Simulation summary

Formula & Symmetry & Case & Functional & Remark & Result & observed \\
\hline
MnFePt$_2$Ni$_{12}$ & P4/mmm & - & GGA-PBEsol & - & near-Fermi-level density of states (DOS, window half-width ≈ 0.4 eV) 1.318 states/eV per atom; highest spin magnetic moment among all atomic sites 3.224 μB & - \\
NbW$_6$Mo & Cmmm & - & rMS-RPBEl & - & near-Fermi-level density of states (DOS, window half-width ≈ 0.4 eV) 0.418 states/eV per atom & - \\
CoTaNbSe$_6$ & Cm & - & MGGAC & - & near-Fermi-level density of states (DOS, window half-width ≈ 0.4 eV) 0.387 states/eV per atom & - \\
LaIrCoSi$_2$ & I-4m2 & - & HSE & - & near-Fermi-level density of states (DOS, window half-width ≈ 0.4 eV) 0.275 states/eV per atom & - \\
ScV$_2$Ga$_4$ & I4/mmm & neutral vanadium antisite on the Sc site, 28 atoms/cell & GGA-PBEsol & - & near-Fermi-level density of states (DOS, window half-width ≈ 0.4 eV) 0.574 states/eV per atom; spin polarization P close to the Fermi level 3.89 %; net μ$_{spin}$ per cell 0.679 μB; highest spin magnetic moment among all atomic sites 1.079 μB & - \\
Pt2B & P63/mmc & - & HISS+SOC & - & near-Fermi-level density of states (DOS, window half-width ≈ 0.4 eV) 0.379 states/eV per atom & - \\
Zr$_2$V$_3$Mn & R-3m & Ti on the Zr site, 1 in every 8 substituted & GGA-PBEsol & - & near-Fermi-level density of states (DOS, window half-width ≈ 0.4 eV) 1.132 states/eV per atom & - \\
Sr$_2$AuZn$_3$ & Fmmm & Cd on the Zn site (site 2 of 2), 1 in every 18 substituted & r2SCAN+D3(BJ)-ATM & - & near-Fermi-level density of states (DOS, window half-width ≈ 0.4 eV) 0.589 states/eV per atom & - \\
CrSnO$_2$ & R-3m & F on the O site, 1 in every 14 substituted & HSE & doubtful & near-Fermi-level density of states (DOS, window half-width ≈ 0.4 eV) 0.122 states/eV per atom & - \\
Sc$_2$Zn$_3$In$_3$ & Pmmm & Lu on the Sc site, 1 in every 8 substituted & r2SCAN+SOC & - & near-Fermi-level density of states (DOS, window half-width ≈ 0.4 eV) 0.445 states/eV per atom & - \\
Ge$_4$C & R-3m & Al on the Ge site (site 3 of 4), 1 in every 24 substituted & r²SCAN & - & near-Fermi-level density of states (DOS, window half-width ≈ 0.4 eV) 0.090 states/eV per atom & - \\
Hf2Ge & I4/mcm & Au substituting for Ge, 1 in 8 & WC+SOC & - & near-Fermi-level density of states (DOS, window half-width ≈ 0.4 eV) 0.630 states/eV per atom & - \\
Ta6WMo & I4/mmm & - & HSE & - & near-Fermi-level density of states (DOS, window half-width ≈ 0.4 eV) 0.895 states/eV per atom & - \\
Y$_4$Zn$_3$In & R-3m & Al on the In site, 1 in every 4 substituted & r²SCAN & - & near-Fermi-level density of states (DOS, window half-width ≈ 0.4 eV) 0.693 states/eV per atom & - \\
Ti$_{10}$Ge$_3$Si$_3$ & Amm2 & Ga on the Si site (site 2 of 2), 1 in every 6 substituted & GGA-PBEsol & - & near-Fermi-level density of states (DOS, window half-width ≈ 0.4 eV) 0.711 states/eV per atom & - \\
corundum-type V2O3 & R-3c & - & DFT-LDA & - & near-Fermi-level density of states (DOS, window half-width ≈ 0.4 eV) 0.866 states/eV per atom; spin polarization P close to the Fermi level 41.91 %; highest spin magnetic moment among all atomic sites 1.042 μB & ordered moment = 1.2 μB (for V) \\